crystal  space group  method  net magnetic moment μ [μB/atom]
BaLa4ON4  Imm2  r²SCAN  0.00
KCo₄Be₂As₂  P4/mmm  r²SCAN  0.00
half-Heusler LiBeAs  -  r2SCAN+rVV10  0.00
SCl₃F  I-42m  r2SCAN+D4  0.00